Crystal; Case; Method; Remark; Result
amorphous HfO2 with 6.7 OH/nm²; "reaction C6H6N* + H2 → aniline + H* at a full inhibitor layer of aniline (bound by aniline + OH* → C6H6N* + H2O; 4.2 per nm²), 1.19 nm² cell"; optB88-vdW//r²SCAN+rVV10; "r2SCAN+rVV10 missed its lab check on layers' densities and losses; a lower path may exist; one patch of a glass that a learned potential made"; "reaction barrier from the adsorbed state 1.08 eV; ΔETS (vs. separated reactants) 1.02 eV"
Cl-terminated Si0.75Ge0.25(001)-(2×1), pseudomorphically strained to Si (−1.0%); "reaction H2(g) + Cl* → H* + HCl(g) (exchange with a surface group; the two bonds swap partners) at a surface Si atom, 2.36 nm² cell"; ωB97M-V//r²SCAN+rVV10 with a CCSD(T) cluster correction; "not checked against measurements; one random arrangement of the alloy"; "energy barrier measured from the adsorbed state 2.18 eV; relative energy of the transition state (zero = separated reactants) 2.14 eV; Ea,rev (from adsorbed products) 1.61 eV"
methylated amorphous SiO2 with 2.8 Si-CH3/nm² and 1.4 OH/nm² (model of SiOCH); "reaction C2F3O2* + H2 → CF3COOH + H* at a full inhibitor layer of CF3COOH (bound by CF3COOH + OH* → C2O2F3* + H2O; 0.7 per nm²), 1.45 nm² cell"; rev-vdW-DF2//r²SCAN+rVV10; "r2SCAN+rVV10 missed its lab check on layers' densities and losses; one patch of a glass that a learned potential made; the slab may have a lower form"; "reaction barrier from the adsorbed state 1.77 eV; ΔETS (vs. separated reactants) 1.67 eV; ΔE, separated reactants → adsorbed products 0.65 eV; ΔEr for non-interacting reactants going to non-interacting products 0.95 eV; product desorption energy 0.30 eV"
hydroxylated m-ZrO2(-111) (4.5 bridging OH nm⁻²); "reaction O-Zr(NMe2)3* → O-Zr(NMe2)(NMeCH2)* + HNMe2 (hydrogen transfer between ligands; following O-H* + Zr(NMe2)4 → O-Zr(NMe2)3* + HNMe2; the grafted Zr is bonded to two O of the surface), 1.33 nm² cell"; ωB97M-V//r²SCAN+rVV10; not checked against measurements; "activation barrier 1.77 eV; Ea,rev (from adsorbed products) 0.80 eV; overall kinetic barrier for reaction and desorption (largest cumulative climb between any state and a later one) 2.25 eV"
Rh(111) surface, no adsorbates or surface termination groups; "reaction Cl* + H* → HCl (ligand's removal by adsorbed hydrogen; following HCl → Cl* + H*), 0.99 nm² cell"; rev-vdW-DF2//r²SCAN+rVV10; "not checked against measurements; its electronic state is in doubt; r2SCAN+rVV10's magnetism here may be an artefact"; "activation barrier 1.50 eV; reverse reaction barrier measured from an intermediate 0.04 eV; overall kinetic barrier for reaction and desorption (largest cumulative climb between any state and a later one) 1.82 eV"
Si(100)-(2×1) slab fully Cl-capped at the dimers, one Cl per dimer atom; "etch step (*Ge)2SiCl2 + Cl(g) → (*Ge)SiCl3 + *Ge• (Cl• breaking the Si-Ge back bond, from the Si side; once the site has reacted with 1 Cl2; Ge in place of two of the site's Si neighbours), 1.18 nm² cell"; HSE06-D3(BJ)//r²SCAN+rVV10 with a CCSD(T) cluster correction; "this method missed its lab check on barriers; includes the strain of a crowded layer; semilocal DFT tends to lower or remove radicals' barriers; the path was followed in a higher electronic state; the saddle may be that of another motion"; "energy barrier from the adsorbed state 0.07 eV; Ea,rev 2.41 eV"
stepped 4H-SiC(000-1) surface with bilayer steps, H-terminated except at the reaction site; reaction CH3* + H* → CH4(g) (recombinative desorption) at two neighbouring atoms of a step's edge (Si-CH3 and Si-H), 2.62 nm² cell; RPBE//r²SCAN+rVV10; "r2SCAN+rVV10 missed its lab check on barriers; a spin crossing wasn't calculated; a state with two lone dangling bonds may have a lower, spin-polarized form"; activation barrier 3.26 eV
amorphous Al2O3 with 7.2 OH/nm²; reaction O-H* + ZnEt2 → O-ZnEt* + C2H6 (ZnEt2 = diethylzinc), 1.11 nm² cell; optB88-vdW//r²SCAN+rVV10; "r2SCAN+rVV10 missed its lab check on barriers; one patch of a glass that a learned potential made; the slab has a lower form"; "reaction barrier from the adsorbed state 0.47 eV; ΔETS (vs. separated reactants) -0.63 eV"
pristine C54-TiSi2(001); reaction MoCl5 → MoCl3* + Cl* + Cl* (in which further bonds part too), 1.57 nm² cell; r²SCAN+rVV10; "this method missed its lab check on barriers; other bonds change too; the slab has a lower form"; "reaction barrier from the adsorbed state 0.23 eV; ΔETS (vs. separated reactants) -7.25 eV"
sp²-bonded amorphous BN; reaction B-N + NH3 → B-NH2 + H-N of one molecule with one B-N bond, at one 1.46 Å bond picked as typical, with the attacked B bonded to 3 N, and the leaving N to 3 B at angles of 106° and 128° to the bond; r²SCAN on r²SCAN+rVV10 geometries; "barely checked against measurements; the glass is a bond-switching model; other bonds change too; probably about 0.2 eV too low, to judge by coupled cluster on molecules; the highest of 2 saddles; the molecule is no longer intact at the start"; barrier to reaction from the molecule's energetically most favourable state beside the bond 1.81 eV
otherwise hydrogen-covered silicon (001)-(2×1) surface; reaction Si3H8(g) → Si2H5* + SiH3* (dissociative adsorption) at the two atoms of one dimer (bare Ge and bare Ge), 2.36 nm² cell; r²SCAN+rVV10; this method missed its lab check on barriers; "energy barrier measured from the adsorbed state 0.40 eV; relative energy of the transition state (zero = separated reactants) -0.16 eV; reverse reaction barrier 2.15 eV; overall activation energy, largest rise from any state to a later one 0.40 eV"
wurtzite-structure (B4) CoO(0001) with 5.7 bridging OH per nm², standing in for the native oxide of cobalt; reaction Hf(OiPr)4 → Hf(OiPr)3* + OiPr* (Hf(OiPr)4 = tetraisopropoxohafnium), 1.40 nm² cell; HSE06-D3(BJ)//r²SCAN+rVV10; "r2SCAN+rVV10 missed its lab check on barriers; includes a rearrangement of the surface; the saddle may be that of another motion"; reaction barrier from the adsorbed state 1.08 eV
bare (111) face of copper; "reaction Hf(OiPr)4 → C12H27HfO4* + H* (by C-H scission; Hf(OiPr)4 = tetraisopropoxohafnium), 1.48 nm² cell"; RPBE//r²SCAN+rVV10; r2SCAN+rVV10 missed its lab check on barriers; "reaction barrier from the adsorbed state 1.24 eV; ΔETS (vs. separated reactants) 2.44 eV"
non-crystalline Si3N4 with 4.3 surface NH2 and 4.3 surface NH per square nanometer; reaction imidazole → N2C3H3* + H* (by N-H scission, opening one of the surface's Si-N bonds), 1.16 nm² cell; HSE06-D3(BJ)//r²SCAN+rVV10; "r2SCAN+rVV10 missed its lab check on barriers; its edge-sharing tetrahedra may be unusually reactive; one patch of a glass that a learned potential made; the slab has a lower form"; "reaction barrier from the adsorbed state 1.16 eV; ΔETS (vs. separated reactants) 0.13 eV"
hydroxylated β-Ga2O3(010), with 5.8 terminal OH and 5.8 bridging OH per nm²; etch step *Ga + *OH + HF(g) → *Ga-F + H2O(g) (HF turning OH into H2O), 1.37 nm² cell; r²SCAN+rVV10; not checked against measurements; "activation energy Ea with respect to the adsorbed reactant state 0.17 eV; transition state energy ETS referenced to the free reactants -0.72 eV; Ea,rev (from adsorbed products) 0.54 eV"
clean Si(001)-(2×1) with one top-layer As neighbour that is not bonded to the reaction site, at the nearest like site; reaction BH3(g) → BH2* + H* (dissociative adsorption) at the two atoms of one dimer (bare Si and bare Si), 2.36 nm² cell; HSE06-D3(BJ)//r²SCAN+rVV10; r2SCAN+rVV10 missed its lab check on barriers; "energy barrier measured from the adsorbed state 0.07 eV; relative energy of the transition state (zero = separated reactants) -2.12 eV; reverse reaction barrier 0.03 eV"
InP(100)-(2×2), ending in P dimers with one H each; etch step *PH + HI(g) → I (on 1 P) + *PH-H (HI splitting its H-I bond), 1.39 nm² cell; r²SCAN+rVV10; "not checked against measurements; a lower path may exist"; "energy barrier from the adsorbed state 0.95 eV; apparent activation barrier relative to the separated reactants 0.60 eV; Ea,rev 0.06 eV"
otherwise clean Si(001)-2×1 with one P atom replacing the atom at the nearest equivalent top site not bonded to the site; "reaction SiH2Cl* → SiH2* + Cl* (decomposition of an adsorbed fragment; the group's Cl moves to a surface Si atom that is three or more bonds from its site, and its Si atom bonds to a surface Si atom that is two bonds from its site) at the two atoms of one dimer (Si-SiH2Cl and Si-Cl), 2.36 nm² cell"; r²SCAN+rVV10; "this method missed its lab check on barriers; a state with two lone dangling bonds may have a lower, spin-polarized form"; "activation barrier from the start of the path 0.58 eV; overall activation energy, largest rise from any state to a later one 0.58 eV"
Cu2O(100) with 5.6 bridging OH per nm² (a model of copper's native oxide); reaction O-H* + HfCp2Cl2 → O-Hf(C5H5)2Cl* + HCl (HfCp2Cl2 = dichlorobis(cyclopentadienyl)hafnium), 1.43 nm² cell; optB88-vdW//r²SCAN+rVV10; r2SCAN+rVV10 missed its lab check on barriers; "reaction barrier from the adsorbed state 0.62 eV; ΔETS (vs. separated reactants) -0.57 eV"
Zn2SiO4 (amorphous); reaction Si-O + HF → Si-F + H-O of one molecule with one Si-O bond, at one 1.63 Å bond picked as typical, with the attacked Si bonded to 4 O, and the leaving O to 1 Si and 2 Zn at angles of 122° and 129° to the bond; PBE0-D3(BJ) on r²SCAN+rVV10 geometries; "barely checked against measurements; a learned potential made the glass; other bonds change too; probably about 0.2 eV too low, to judge by coupled cluster on molecules; the search is unsure in glasses with a metal; the molecule is no longer intact at the start; a higher saddle may lie on the way"; barrier to reaction from the molecule's energetically most favourable state beside the bond 0.11 eV
bare (110) face of molybdenum; "reaction PhPO3H2 → C6H6O3P* + H* (by C-H scission; PhPO3H2 = phenylphosphonic acid), 1.12 nm² cell"; rev-vdW-DF2//r²SCAN+rVV10; r2SCAN+rVV10 missed its lab check on barriers; "reaction barrier from the adsorbed state 0.87 eV; ΔETS (vs. separated reactants) -2.92 eV"
clean (100) facet of MgO; "etch step *OH + *OH → *O + H2O(g) (H2O forming from OH and a neighbouring OH; once the site has reacted with 2 HCl), 1.41 nm² cell"; RPBE//r²SCAN+rVV10; "not checked against measurements; a higher saddle may lie on the way; the initial surface may have a lower form; the saddle covers only a later part of the step"; energy barrier 1.88 eV
bare (0001) face of cobalt; "reaction SiMe3(NMe2) → C5H14NSi* + H* (by C-H scission; SiMe3(NMe2) = (dimethylamino)trimethylsilane), 0.84 nm² cell"; rev-vdW-DF2//r²SCAN+rVV10; r2SCAN+rVV10 missed its lab check on barriers; "reaction barrier from the adsorbed state 0.56 eV; ΔETS (vs. separated reactants) -0.29 eV"
amorphous TiO2 with 4.1 OH/nm²; reaction O-H* + Mo(NtBu)2(NMe2)2 → O-Mo(NtBu)2(NMe2)* + HNMe2 (Mo(NtBu)2(NMe2)2 = bis(tert-butylimido)bis(dimethylamido)molybdenum), 1.46 nm² cell; rev-vdW-DF2//r²SCAN+rVV10; "r2SCAN+rVV10 missed its lab check on barriers; a lower path may exist; one patch of a glass that a learned potential made"; "reaction barrier from the adsorbed state 0.26 eV; ΔETS (vs. separated reactants) -1.15 eV"
(NH2 + H)/AlN(10-10) at a coverage of one NH2 on each surface Al and one H on each surface N; reaction NH2* + aniline → NHPh* + NH3 (surface group's replacement), 0.93 nm² cell; RPBE//r²SCAN+rVV10; "not checked against measurements; a lower path may exist"; "reaction barrier with respect to the adsorbed initial state 2.12 eV; transition state energy ETS referenced to the non-interacting reactants 2.29 eV; activation barrier for the reverse reaction, starting from the adsorbed products -0.05 eV"
TiN(100) (clean surface); "reaction MoO2Cl2 → MoO2Cl2* (between the inhibitors) at a full inhibitor layer of benzotriazole (bound by benzotriazole → C6H4N3* + ½ H2; 5.0 per nm²), less one molecule per cell,, 1.78 nm² cell"; rev-vdW-DF2//r²SCAN+rVV10; "not checked against measurements; its electronic state is in doubt; the top may be a constrained point on the way into the layer"; reaction barrier from the adsorbed state 1.21 eV
bare (110) face of tungsten; "reaction MoOF4 → MoOF3* + F* at a full inhibitor layer of acetic acid (bound by AcOH → C2H3O2* + ½ H2; 7.4 per nm²), 1.48 nm² cell"; optB88-vdW//r²SCAN+rVV10; "not checked against measurements; an unconfirmed saddle; its electronic state is in doubt; the adsorbed precursor is ionized, so this holds only at about one per cell; the inhibitors move aside, over an unknown barrier; the top may be a constrained point on the way into the layer"; reaction barrier from the adsorbed state 2.31 eV
Ir(111), with a quarter layer of O in fcc hollows (2×2); reaction Ru(EtCp)2 → C14H17Ru* + H* (dissociative adsorption), 1.02 nm² cell; rev-vdW-DF2//r²SCAN+rVV10; "r2SCAN+rVV10 missed its lab check on barriers; a higher saddle may lie on the way"; "energy barrier measured from the adsorbed state 1.02 eV; relative energy of the transition state (zero = separated reactants) -0.37 eV; reverse reaction barrier 0.27 eV; overall activation energy, largest rise from any state to a later one 1.02 eV"
bare (0001) face of ruthenium; reaction TaCl5 → TaCl4* + Cl*, 1.01 nm² cell; RPBE//r²SCAN+rVV10; r2SCAN+rVV10 missed its lab check on barriers; "reaction barrier from the adsorbed state 0.11 eV; ΔETS (vs. separated reactants) -1.14 eV"
Pt(111) surface, no adsorbates or surface termination groups; reaction Mo(CO)6 → Mo(CO)5* + CO* (dissociative adsorption), 1.07 nm² cell; rev-vdW-DF2//r²SCAN+rVV10; "r2SCAN+rVV10 missed its lab check on barriers; its electronic state is in doubt"; "energy barrier measured from the adsorbed state 0.09 eV; relative energy of the transition state (zero = separated reactants) -2.16 eV; reverse reaction barrier 0.97 eV"
otherwise H-covered germanium(001)-2×1, strained by −1.5% in-plane; "reaction Cl* + H* → HCl(g) (recombinative desorption; both atoms leave one Ge atom) with both atoms from the first of two neighbouring top atoms that aren't dimerised (GeH-Cl and GeH-H), 2.48 nm² cell"; HSE06-D3(BJ)//r²SCAN+rVV10; r2SCAN+rVV10 missed its lab check on barriers; "activation barrier 1.98 eV; Ea,rev (from adsorbed products) 0.74 eV"